At the ωB97M-V/C-PCM//B3LYP-D4 level, Si-N bond breaking by HF(aq) plus H₃O⁺(aq) in SiBN modeled as a Si(OH)₃-NHBH₂ cluster (3 more waters included explicitly, 1 mol dm⁻³ etchant with its components already associated, proceeds associatively) (remark: this method missed its lab check) shows a relative Gibbs energy of the post-reaction complex (25 °C, separated reactants as zero) of -47.6 kJ/mol.
At the transition-state theory on optB88-vdW//r²SCAN+rVV10 level, (1,3-cyclohexadiene)(p-cymene)ruthenium adsorbed on a full inhibitor layer of acetic acid (bound by AcOH + OH* → C2H3O2* + H2O; 3.4 per nm²) on amorphous SiO₂ with 4.1×10¹⁴ OH/cm² (surface cell area 1.45 nm²) (remark: not checked against measurements; one patch of a glass that a learned potential made; the slab has a lower form; with estimated vibrations) shows an Arrhenius activation energy of molecular desorption at 250 °C of 1.05 eV, a lg(k_des/s⁻¹), molecular desorption, T = 150 °C of 6.4, a lg(k_des/s⁻¹), molecular desorption, T = 250 °C of 8.9 and a lg(k_des/s⁻¹), molecular desorption, T = 350 °C of 10.5.
At the r²SCAN+rVV10 level, the (011) surface of non-polar orthorhombic (Pbcn) HfO2 (with water at a chemical potential of -1.0 eV from a free molecule's energy at 0 K, lowest termination found) (remark: not checked against measurements) shows a surface energy of 2.07 J/m² and a water coverage of 0 H2O per nm².
According to PBEsol ΔSCF on r²SCAN+rVV10 geometries, an Al atom (in CH5AlN; bonded to N and C, and to 2 N of the surface) of the adsorbed product of the step N-AlMe2* + NH3 → N-AlMe(NH2)* + CH4 (earlier: AlMe3 monomer binds at N-H and loses Me as CH4) on (101̄0) surface of AlN with one NH₂ group bound to each outermost aluminum atom and one hydrogen atom to each outermost nitrogen atom (1.08 nm⁻² coverage) (remark: not checked against measurements; the product may have lower forms) has an Al 2p3/2 chemical shift referenced to Al bonded to 3 C in trimethylaluminum (TMA) vapor of -2.16 eV.
According to harmonic transition-state theory on r²SCAN+rVV10//rev-vdW-DF2, the reaction Si2H6* → SiH3SiH2* + H* on Ru(0001) precovered with 5.9 O per nm² (1.02 nm² cell) (remark: the same calculation in rev-vdW-DF2 missed its lab check on clean surfaces' barriers; an adsorbate has partly split; it may split as it lands) has a log10 of the forward rate coefficient in s⁻¹ at 200 °C of 12.7, a log10 of the forward rate coefficient in s⁻¹ at 300 °C of 12.8 and a log10 of the forward rate coefficient in s⁻¹ at 400 °C of 12.9.
At the DFT-r2SCAN level, a free-standing 0.72 nm thick (100) film of NiAl (Pm-3m) (5 atomic layers, both faces Al-terminated, with 6.1 H atoms/nm² adsorbed in an ordered layer on the top face, 300 K, current along [010], by projection on atomic spheres) shows a relative contribution of adsorbed hydrogen to the ballistic conductance of 0.1 %, a G_layer/G_total (ballistic, layer 1 from the top, Al) of 4.7 %, a G_layer/G_total (ballistic, layer 2 from the top, Ni) of 41.5 %, a G_layer/G_total (ballistic, layer 3 from the top, Al) of 3.8 %, a G_layer/G_total (ballistic, layer 4 from the top, Ni) of 43.6 % and a G_layer/G_total (ballistic, layer 5 from the top, Al) of 6.3 %.
At the G₀W₀@r²SCAN + r²SCAN relaxation energies level, Mo on Ga's site in β-Ga2O3 (C2/m) (on the 4i site with 4 O neighbours at a mean 1.85 Å) (remark: less sure for a partly filled d or f shell; an unsure finite-size correction; the host's gap may be too narrow; not converged with the cell's size; not checked against measurements) shows an ε(3+/2+) − E_v of 1.88 eV.
At the DFT-HSE06 level, interstitial O near the interface of amorphous Al2O3 on amorphous InGaZnO4 (2.3 Å into the amorphous InGaZnO4 from interface 1, bonded to 2 O at charge +2, bonded to 2 Ga + 1 Zn at charge -2) (remark: one site in one model; the defect moves or rebonds away from this site) shows a total spin magnetization in charge state 0 of 0.00 μ_B, a d_min of the O atom (bond to Ga, q = 0) of 1.846 Å and an IAO charge of the O atom, charge state 0 of -0.93 e.
At the optB88-vdW//rev-vdW-DF2 level, BH2Br adsorbed on Mo(110) (remark: the same calculation in rev-vdW-DF2 missed its lab check on binding energies; some starts fell apart, so it may be short-lived) shows a harmonic-oscillator adsorption free energy at 10 Pa, 200 °C of -1.54 eV, a harmonic-oscillator adsorption free energy at 10 Pa, 300 °C of -1.27 eV and a harmonic-oscillator adsorption free energy at 10 Pa, 400 °C of -1.01 eV.
At the HSE06 on r²SCAN geometries level, an O atom (bonded to 3 In and 1 Ga; 3.08 Å from the defect) at interstitial H (charge +1; as a hydroxyl; nearest metals Ga at 2.4 Å, In at 2.7 Å, Ga at 2.8 Å, Ga at 3.0 Å and In at 3.2 Å) in amorphous In-Ga oxide (In:Ga = 2:1) (remark: such values missed their lab check; a learned potential made the glass) shows an electric quadrupole coupling constant C_Q of the O-17 nucleus of 2.78 MHz.
According to DD-PBE0 on HSE06 geometries, As_Si–Nᵢ in 4H-silicon carbide (4H polytype, charge +1, spin 1/2, on the quasi-cubic site of Si, about C1 symmetry, nucleus: Si with 1 N at 1.72 Å and 3 C at 1.84 to 1.91 Å, 2.52 Å from the atom with the most spin, mean of 2 alike) has a site spin magnetisation (Voronoi-cell integration) of 0.025 electrons.
At the r²SCAN+rVV10 on rescaled rev-vdW-DF2 geometries level, the hydrogen atom adsorbed on the Al termination of Al₃Ti(110) (H at 1.4 at./nm², strongest binding site) (remark: the same calculation in rev-vdW-DF2 missed its lab check on pure metals) shows a dissociative adsorption energy of gaseous H₂ per H atom (negative for exothermic adsorption) of -0.17 eV.
According to r²SCAN+rVV10//rev-vdW-DF2, the reaction 4 Cu(s) + O2(g) → 2 Cu2O(s) (remark: not checked against measurements) has a ΔE_el for the reaction of -2.95 eV, a ΔG at 200 °C with each gas at 1 bar of -2.21 eV, a ΔG at 300 °C with each gas at 1 bar of -2.06 eV and a ΔG at 400 °C with each gas at 1 bar of -1.92 eV.
At the HISS level, oxygen interstitial (O_i) in amorphous Ga-Zn oxide with Ga:Zn = 5:1 (at a site where it rests at charge 0 as a peroxide ion, with O bonded to Ga at 1.94 Å, Ga at 2.27 Å, and O bonded to Ga at 1.92 Å, Zn at 2.25 Å, Ga at 2.32 Å) (remark: a learned potential made the glass; not checked against measurements, and a related check on crystals missed; one site in one model) shows an E_c − ε(0/2−) of 2.36 eV and an ε(0/2−) − E_v of 1.96 eV.
At the r²SCAN ΔSCF on HSE06+D3(BJ) geometries level, an Al atom (bonded to 4 O at 1.74 to 1.81 Å; 5.7 Å into the amorphous Al2O3 from the interface) in a stack of a-Al₂O₃/SnO(001) (remark: atoms' shifts narrowly missed their lab check; one small model of the interface; the frozen core made Al's shifts 12% off in test molecules) shows an Al 2p CLS vs. mean BE inside a-Al₂O₃ of -0.03 eV.
According to r²SCAN+rVV10, the reaction Si-CH3 + H2O → Si-OH + CH4 of one molecule with one Si-CH3 bond in porous organosilicate glass (SiCOH) with a CH3:Si ratio of 2:3 (Si₂₇C₁₈O₄₅H₅₄ model) (at one 1.83 Å Si–C linkage selected for a low-energy saddle point, target Si bonded to 3 O and 1 C, leaving C to 3 H and 1 Si, with Si–C–X angles of 110°, 110° and 112°) (remark: this method missed its lab check on reaction energies; the glass is a bond-switching model) has a Gibbs energy of reaction Δ_rG (25 °C, by-product as a free gas, all partial pressures 1 bar) of -1.09 eV, a Gibbs energy of reaction Δ_rG (400 °C, by-product as a free gas, all partial pressures 1 bar) of -1.02 eV and a Gibbs energy of reaction Δ_rG (900 °C, by-product as a free gas, all partial pressures 1 bar) of -0.92 eV.
According to r²SCAN with semicore states, a Ga atom (bonded to 4 O at 1.84 to 1.86 Å) in amorphous InGaZnO4 of low density (4.75 g/cm³) (defect-free, quenched sample 3) (remark: such values missed their lab check; a learned potential made the glass) has a ⁷¹Ga quadrupole coupling C_Q (eQV_zz/h) of -4.6 MHz.
At the DFT (LDA) level, monoclinic (P21/c) HfO2 with Co on 3.12% of the cation sites and compensating vacancies on 1.56% of the O sites (stress-free, one quasi-random Hf31CoO63 cell) (remark: not checked against measurements) shows a smallest pseudocubic lattice constant of 5.053 Å, an intermediate axis length of the pseudocubic unit cell of 5.129 Å and a maximum pseudocubic lattice parameter of 5.219 Å.
At the DFT-r2SCAN level, an Al atom (bonded to 5 O at 1.78 to 2.09 Å; 2.1 Å from the defect's centre; 3.8 Å into the amorphous Al2O3 from the electrode's outer plane) at interstitial H (2.5 Å into the amorphous Al2O3 from the electrode's outer plane) in a stack of a-Al₂O₃ between two TiN(001) contacts (5.2 extra O/nm²) (remark: one small model of the interface; the stack has a lower, rebuilt form) shows a ground-state QTAIM charge of Al of 2.60 e and an electron gain on the core-hole atom in bands within about 1 eV of the Fermi level of 0.00.
According to r²SCAN on r²SCAN+rVV10 geometries, a C atom (bonded to 3 C and Ru; one of 2 alike) of intact adsorbed Ru(EtCp)2 on Ir(111)-(2×2)-O (θ = 1/4, fcc sites) (0.98 nm⁻² coverage) (remark: partly dissociated, with a bond stretched by over 18%) has a ground-state QTAIM charge of C of -0.03 e and a CLS_max − CLS_min for C 1s over like atoms (initial state) of 0.16 eV.
At the DFT-r2SCAN level, tantalum nitride (P6̄m2) (WC prototype, [21̄1̄0] tensile loading, all other stresses zero) shows an ε_trans (⊥ load, ⊥ [0001]) at ε_axial = +15% of -3.9 %, an ε_trans (⊥ load, ⊥ [0001]) at ε_axial = +17.5% of -4.6 %, an ε_trans (⊥ load, ⊥ [0001]) at ε_axial = +20% of -5.4 %, an ε_trans (⊥ load, ⊥ [0001]) at ε_axial = +22.5% of -6.2 %, an ε_trans (⊥ load, ⊥ [0001]) at ε_axial = +25% of -7.3 % and an ε_trans (⊥ load, ⊥ [0001]) at ε_axial = +27.5% of -8.4 %.
At the PBEsol ΔSCF on r²SCAN+rVV10 geometries level, a surface Si atom (bonded to 3 Si, and to Cl of the adsorbate; 0.3 Å below the adsorbate-free surface's top heavy atom; one of 2 alike) beside reacted Cl2 (split into 2 × Cl (on Si)) on clean (100) surface of silicon with p(2×2) ordering of buckled dimers (0.85 nm⁻² coverage) (remark: other products may be lower) shows a binding energy E_b of the silicon 2p3/2 level with respect to the vacuum level of the surface without adsorbates (calibrated to one measured line) of 105.05 eV and a silicon 2p3/2 core-electron binding energy shift (ΔCEBE) from the same level in the substrate of 0.71 eV.
According to DFT-r2SCAN, an O atom (bonded to 1 In, 1 Ga and 1 Zn; 3.16 Å from the defect) at an O vacancy (charge 0; the missing O was bonded to 4 Zn; nearest metals Zn at 1.6 Å, Zn at 1.7 Å, Zn at 1.8 Å, Zn at 1.9 Å and Zn at 2.7 Å) in amorphous In-Ga-Zn oxide (In:Ga:Zn = 1:3:6) (remark: such values missed their lab check; a learned potential made the glass) has an electric quadrupole coupling constant C_Q of the O-17 nucleus of 3.88 MHz and a quadrupole asymmetry parameter η of 0.89.
According to DFT-HSE06, an As_Zr center in monoclinic zirconia (atoms exchanged with reservoirs of the pure elements) (remark: a hybrid suits this metal reservoir poorly; not checked against measurements) has a formation energy with the Fermi level at midgap of 8.19 eV, an equilibrium charge state for a mid-gap Fermi level of -1 e, an energy of formation for net charge +1 with the electron chemical potential at the VBM of 6.08 eV and an energy of formation for net charge -1 with the electron chemical potential at the VBM of 10.82 eV.
According to ωB97M-V//r²SCAN+rVV10, the reaction O-H* + In(acac)3 → O-In(acac)2* + Hacac (first ligand exchange) on hydroxylated bixbyite In2O3(111), with 3.4 bridging OH per nm² (1.78 nm² cell) (remark: r2SCAN+rVV10 missed its lab check on barriers) has an overall kinetic barrier for reaction and desorption (largest cumulative climb between any state and a later one) of 1.72 eV.
According to B2GP-PLYP-D3(BJ)//ωB97X-D3(BJ), dissociative attachment of an electron to an isolated Pd(OH) molecule yielding OH⁻ and atomic Pd (remark: not checked against measurements) has a thermochemical threshold at 0 K of 0.47 eV.
At the LAK on r²SCAN geometries level, an O atom (bonded to 2 Ga and 1 Zn at 1.81 to 1.99 Å) in amorphous In-Ga-Zn oxide (In:Ga:Zn = 2:2:1) (defect-free, quenched sample 8) (remark: such values missed their lab check; a learned potential made the glass) shows an electric quadrupole coupling constant C_Q of the O-17 nucleus of 4.67 MHz.
At the RPBE//rev-vdW-DF2 level, *Co(CH₂CHCH₂)(CO)₃ + *H → *Co(CO)₃ + *CH₃CHCH₂ on the mixed Al/Co-terminated CoAl(110) surface (remark: this method puts whole depositions too far uphill) shows a reaction energy with each species adsorbed separately of -2.39 eV.
According to PBEsol in Quantum ESPRESSO on VASP's geometries, SnS-type monolayer SnS (uniform polarization reversal at fixed lattice) (remark: not checked against measurements) has a ferroelectric switching barrier of 1.08 meV per 4-atom cell.
At the HSE06 + Boltzmann transport with a constant mean free path level, La₄CoCd (F4̄3m) (r2SCAN-relaxed structure) (remark: not checked against measurements) shows an orbital contribution to the transverse MR ratio (3-axis avg., B·λ = 100 T·nm) of 3.2 %, an orbital contribution to the transverse MR ratio (3-axis avg., B·λ = 1000 T·nm) of 93 %, a three-axis-averaged longitudinal orbital magnetoresistance at Bλ = 100 T·nm of 0.79 % and a three-axis-averaged longitudinal orbital magnetoresistance at Bλ = 1000 T·nm of 9.9 %.
At the DFT-PBEsol level, wurtzite-type AlN with indium substituted on 16.7% of the cation sites ((0001) film, biaxial strain ε = -1%, one Al₄₀In₈N₄₈ quasirandom cell, no domain walls) (remark: the same calculation in r2SCAN+rVV10 missed its lab check) shows a d33,f along the film normal of 3.40 pm/V.
At the ωB97X-D3(BJ) level, gaseous ReO2(NH2)⁺ (doublet, cation of: amidodioxorhenium) shows a Re–O interatomic distance (central atom to ligand) of 1.663 Å, a Re-N internuclear distance of 1.866 Å, a N-Re-O bond angle of 117 ° and an angle subtended at Re by two O atoms of 116 °.